Task: estimate the DFT (LDA) result for Se at the Te position in Cu3MoTe4 (space group P-43m) (1 in 16) (remark: doubtful: it includes the strain energy of another functional's geometry).
Answer: substitution energy -0.40 eV